Calculated properties

[transition-state theory on r2SCAN+rVV10 (no better than guessing on published processes)] clean Cu(111) surface versus an a-SiO2 surface with 4.1 OH groups per nm², initial uptake of trimethylaluminium with no inhibitor, precursor pressure at the surface 10 Pa (remark: this method missed its lab check on sticking probabilities; first steps on ideal surfaces, not a film's selectivity; one patch of a glass that a learned potential made; the limits are for a further step that takes 1 s or no time; the slab has a lower form; this approach missed its lab check on selectivity; uptake on Cu(111) may be too high): lower limit of log10 of the uptake rate on Cu(111) over that on SiO2 (150 °C) = -2.6, lower limit of log10 of the uptake rate on Cu(111) over that on SiO2 (250 °C) = -3.0, lower limit of log10 of the uptake rate on Cu(111) over that on SiO2 (350 °C) = -3.2, upper limit of log10 of the uptake rate on Cu(111) over that on SiO2 (150 °C) = 0.0, upper limit of log10 of the uptake rate on Cu(111) over that on SiO2 (250 °C) = 0.0, upper limit of log10 of the uptake rate on Cu(111) over that on SiO2 (350 °C) = 0.0